Simulation summary

formula  symmetry  system  theory  surface energy per unit area [J m-2]
TlBa6Lu2Ta3O18  C2/m  (116) surface  r2SCAN meta-GGA  1.25